compound, space group, theory, remark, density of states within about 0.4 eV of the Fermi level [states/eV per atom]
trigonal Hf3 Se7 Sn1 Te1, No. 156, LAK, "doubtful: the average over energy may be far from the value at the Fermi level itself, and can even change the other way", 0.148